DFT results

formula; symmetry; case; theory; specific surface energy [J/m2]
(110) Nd3Ni6Ga2 surface; Im-3m, No. 229; no spin; r2SCAN; 1.21
(102) ZrFe3Ge2 surface; Pmmn, No. 59; -; r2SCAN; 1.83
Y6Bi17CoO36; P1; (011) surface; r2SCAN; 0.50
RhAsTe; P213; (201) surface; r2SCAN+rVV10; 1.42
(301) Co5Pt4 surface; I4/mmm, No. 139; -; r2SCAN; 1.87
(110) ordered In0.5Ga0.5N surface; Pna2_1, No. 33; -; r2SCAN; 1.70
(100) Ti4N surface; C2/m, No. 12; -; r2SCAN; 2.53
(111) CaBi2Se4 surface; P2/m, No. 10; -; r2SCAN; 0.28
(001) Ca3Ti2O7 surface; Cmc2_1, No. 36; -; r2SCAN; 1.14
(101) Hf2Ti3C4 surface; C2/m, No. 12; -; r2SCAN; 2.11
CO; Pnma; (110) surface; r2SCAN+rVV10; 0.06
(211) ZrZnGa2 surface; P4/mmm, No. 123; -; r2SCAN; 1.45